1. zincblende SiC, V_C–Al_Si center, 3C stacking, Q = 0 e, electron spin 1/2, symmetry ≈ Cs: r2SCAN on HSE06 geometries sum of Al atomic spin populations 0.02 electrons, sum of C atomic spin populations 0.28 electrons, sum of Si atomic spin populations 0.70 electrons
2. bare m-HfO2(-111), reaction TaCl5 → TaCl4* + Cl* (dissociative adsorption), simulation cell of area 1.31 nm²: r2SCAN+rVV10 (remark: charges from the smooth valence density) transition-state Bader charge of the reacting hafnium atom 2.64 e, transition-state Bader charge of the reacting oxygen atom -1.17 e, transition-state Bader charge of the reacting tantalum atom 2.62 e, transition-state Bader charge of the reacting chlorine atom -0.68 e
3. Ru in P63/mmc, in shear on (11-20) along [0001], other stresses relaxed: r2SCAN minimum acoustic wave modulus ρv_min² (7% shear strain) 149.7 GPa, minimum acoustic wave modulus ρv_min² (10.5% shear strain) 89.4 GPa
4. wurtzite GaN in P63mc, Os on Ga's site, charge +2, spin 1/2, about Cs symmetry, nucleus: Ga with 4 N at 1.92 to 2.03 Å, 3.29 Å from the atom with the most spin, mean of 2 alike: HSE06 ⁶⁹Ga nuclear quadrupole coupling eQV_zz/h 26.9 MHz, EFG asymmetry parameter η 0.12, site spin magnetisation (Voronoi-cell integration) 0.008 electrons, s-orbital spin population in the atom's PAW sphere 0.002 electrons, site-projected net spin of p character (PAW sphere) 0.006 electrons, integrated d spin density inside the atomic PAW sphere 0.001 electrons
5. amorphous HfSiO4, reaction Hf-O + H2S → Hf-SH + H-O of one molecule with one Hf-O bond, at one 2.02 Å bond picked as typical, with the attacked Hf bonded to 6 O, and the leaving O to 3 Hf at angles of 113° and 147° to the bond: r2SCAN+rVV10 (remark: a learned potential made the glass; the attacked bond doesn't fully break) calculated electronic gap of the cell at k = 0 in the transition state (TS) 4.41 eV, calculated Γ–Γ gap of the periodic cell in the product configuration 3.86 eV
6. (110) face of bare niobium, ordered monolayer of the thiol C10H5F17S (R-SH → RS* + ½ H2, R = 1H,1H,2H,2H-perfluorodecyl): BEEF-vdW on rev-vdW-DF2 geometries (remark: not checked against measurements; a small difference, which magnifies errors) ΔE_rxn per additional molecule for a coverage change from 2.61 to 3.26 nm⁻² (exothermic if negative) -3.4 eV, ΔE_rxn per additional molecule for a coverage change from 3.26 to 3.72 nm⁻² (exothermic if negative) -2.9 eV
7. diffusion of O toward the bulk at the Si/Ti-terminated Ti5Si3(0001) surface, weakest-bound of 2 O adatoms per supercell (4.2 atoms/nm²), from its preferred subsurface site in the top 2.15 Å to its preferred site 2.15 to 4.3 Å below the surface, others still adsorbed: BEEF-vdW on rescaled rev-vdW-DF2 geometries (remark: not checked against measurements) overall ΔE‡ (no ZPE correction) 2.04 eV
8. clean GaP(001)-2×4 mixed-dimer model, reaction H2S(g) → SH* + H* (dissociative adsorption; SH goes to the Ga atom and H to the P atom) at the two atoms of one dimer (bare Ga and bare P), simulation cell of area 2.36 nm²: r2SCAN+rVV10 (remark: its k-points omit Γ, so the gap may be too wide) slab HOMO energy vs. vacuum before reaction -4.89 eV, slab LUMO energy relative to vacuum before the reaction step -3.41 eV
9. a-InGaZnO4 obtained at a quenching rate of 3 K ps⁻¹, Zn atom (bonded to 5 O; 3.22 Å from the defect) at an O vacancy (charge 0; the missing O was bonded to 2 In and 1 Ga; nearest metals In at 1.4 Å, In at 2.3 Å, Ga at 2.4 Å, In at 3.1 Å and Zn at 3.2 Å): r2SCAN (remark: such values missed their lab check; a learned potential made the glass) ⁶⁷Zn quadrupolar coupling constant C_Q -17.3 MHz, EFG asymmetry parameter η 0.81
10. Rh(MeCp) adsorbed on Rh(100): r2SCAN+rVV10//rev-vdW-DF2 (remark: the same calculation in rev-vdW-DF2 missed its lab check; a ligand is bound by another atom than usual; an adsorbate's ring lies on the surface, and has nearly left its metal) E_f [reference phases: Rh(s), CH4(g), H2(g)] 4.99 eV
11. elementary step CH3CH(CH2)NH2* + * → CH2CH(CH2)NH2* + H* on NiAl(100) with Al termination: RPBE//rev-vdW-DF2 (remark: not checked against measurements) ΔE_rxn (species adsorbed separately) -0.12 eV
12. ZnEt2 adsorbed on hydroxylated monoclinic ZrO2(-111), with 2.3 terminal OH, 2.3 bridging OH and 2.3 H2O per nm², molecular adsorption, coverage 0.75 nm⁻²: r2SCAN+rVV10 deformation energy of the surface 0.85 eV, adsorbate preparation energy 0.66 eV, E_int between the deformed adsorbate and surface -2.60 eV, ΔEc,nl on adsorption (nonlocal dispersion term) -0.57 eV
13. MoP in P-6m2, niobium diffusion via vacancies, occupying the Mo lattice site, associated with a missing Mo atom: RPBE on r2SCAN geometries (remark: not checked against measurements; a structure wasn't relaxed in its final electronic state; activation energies built on it missed their lab check) migration barrier within the (001) plane 3.89 eV, upper bound on the barrier to 3D long-range migration, Em 5.13 eV, energy of the highest solute–vacancy exchange transition state above the lowest-energy solute–vacancy pair 3.65 eV
14. a single Ag adatom on two layers of pseudomorphic Ag on Mo(110): PBEsol (remark: not checked against measurements; probably depends on the cell's size; the added element's arrangement is assumed) Ea for hopping along the fast-diffusion direction 0.257 eV
15. Si3N4(0001) (β phase, NH2: 6.0 nm⁻², NH: 6.0 nm⁻²), Cl atom (in Cl2H3N2Si; bonded to Si; one of 2 alike) of the adsorbed product of the step N-SiCl3* + N2H4 → N-SiCl2(NHNH2)* + HCl (earlier: SiCl4 binds at N-H and loses Cl as HCl), surface concentration Γ = 0.67 nm⁻²: HSE06 ΔSCF on r2SCAN+rVV10 geometries (remark: not checked against measurements; the product may have lower forms) Cl 2p3/2 binding energy shift relative to Cl bonded to Si in gas-phase SiCl4 -2.51 eV
16. the reaction Zr(CH3O)(MeCp)* → Zr(CH3O)* + (MeCp)* on Al-terminated D023-ZrAl3(110): r2SCAN+rVV10//rev-vdW-DF2 (remark: the same calculation in rev-vdW-DF2 missed its lab check; DFT didn't follow the whole path; the saddle is mainly another motion than the bond's breaking) forward barrier Ea,fwd, referenced to the adsorbed reactant 2.12 eV